- Pb8Se5S in C2/m: DFT (LDA) (remark: doubtful: it includes the strain energy of another functional's geometry) mixing energy relative to Pb₄S₃ and Pb₄Se₃ in the R3̄m structure 0.280 meV atom⁻¹